trigonal CHfInTi (P-3m1) by DFT-r2SCAN -> calculated density 8.97 g/cm³, energy relative to competing phases 24 meV per atom, energy of cohesion 6.05 eV/atom, density of states at the Fermi energy 0.27 per eV per atom
trigonal RhTiZn (P-3m1) by DFT-r2SCAN -> calculated density 8.29 g/cm³, energy relative to competing phases 25 meV per atom, energy of cohesion 4.49 eV/atom, density of states at the Fermi energy 0.46 per eV per atom